DFT results

At the r2SCAN level, the (100) surface of Y4CuIn in P21/m (10.4 Å film) shows a surface formation energy of 1.07 J m⁻².
At the HSE06 level, a (11-20)-oriented AlBNP surface in P3m1, #156 (7.9 Å film) shows a calculated band-gap energy of 2.60 eV.
At the r2SCAN level, a (1 0 0)-oriented In3PAs2 surface in Imm2, #44 (4.3 Å film) shows an average nearest-neighbor distance of 2.533 Å, a z_max − z_min of the slab's atomic positions of 2.778 Å and a shortest interatomic distance of 2.488 Å.
According to r2SCAN, MoWCoNi2Si4 in Cm, #8 has an average distance from W to its 9 nearest neighbors of 2.586 Å and an average distance from Mo to its 9 nearest neighbors of 2.591 Å.
At the rVV10 level, tungsten at the tantalum position (site 2 of 3) in TaSe2 in P-6m2, #187 (1 in 16) shows an electronic density of states near the Fermi level (within about 0.4 eV) of 0.674 states/eV per atom.
At the SevenNet-0 (machine-learned potential) level, BiSbSSeTe in C2/m, #12 (remark: doubtful: it includes the strain energy of another functional's geometry) shows an E_f of -0.29 eV per atom.
According to vdW-DF3-opt1, a (1 1 0)-oriented NiCu2Al3 surface in P4/mmm, #123 (10.4 Å film) has a workfunction of 4.73 eV.
At the r2SCAN level, potassium at the barium position in Ba2SrMgO in P4/mmm, #123 (1 in 12) shows an electronic density of states near the Fermi level (within about 0.4 eV) of 0.721 states/eV per atom.
At the r2SCAN level, a neutral native tantalum interstitial in La2TaN3O in Immm, #71 (35-atom cell, from the pure elements) shows a formation enthalpy of 4.33 eV.
At the PBEsol level, Mg2ZnCdTe4 in I-4, #82 shows a V/N of 32.2 Å³ per atom.
At the optPBE-vdW level, a neutral Au vacancy (4-fold site) in Sr2Au3Zn4Sn in P-4m2 (30-atom cell, from the pure elements) (remark: doubtful: it includes the strain energy of another functional's geometry) shows a formation enthalpy of 1.00 eV.
According to r2SCAN, tin at the aluminum position in PdAl in P213, #198 (1 in 16) has a unit-cell edge length a of 4.892 Å, a ⟨dNN⟩ (dopant site, 7-fold coordination) of 2.687 Å and a ΔV_atom/V_atom of 1.677 %.
At the HSE06 level, a (1 0 0)-oriented Ta8W surface in I4/mmm, #139 (14.7 Å film) (remark: doubtful: it includes the strain energy of another functional's geometry) shows a surface formation energy of 2.59 J m⁻².
According to HSE06, a (0 1 0)-oriented Cs2SrZn2S4 surface in C2/m, #12 (4.1 Å film) has a calculated lowest direct band-gap energy E_dir of 2.679 eV.
According to LDA, a neutral Co-on-Si antisite (site 2 of 3) in Ca2CoPt3Si4 in P-4m2 (30-atom cell) (remark: doubtful) has a M_tot per cell of 2.816 μ_B.
According to HISS, C substituting for O (site 4 of 5) in monoclinic InVO4 in C2/m (1 in 16) has a calculated largest energy gap near the Fermi level of 3.490 eV, a calculated energy gap between occupied and unoccupied states of 3.490 eV and a M_tot per cell of 2 μ_B.